compound; case; theory; remark; net growth per cycle (GPC) of Ru at 300 °C [atoms/nm²]
thermal ALD of Ru on Ru(10-11) from Ru(EtCp)2, then O2; doses: 10 Pa for 2 s then 100 Pa for 10 s, with 5 s purges; a mean-field microkinetic model on RPBE//rev-vdW-DF2 (worse than guessing on published processes); "this model missed its lab check; the model has no sink for the precursor's carbon, so any that stays limits growth; saturation is unsure, as dense layers rebuild the surface; etching; that may be false, as this functional puts deposition too far uphill"; -0.25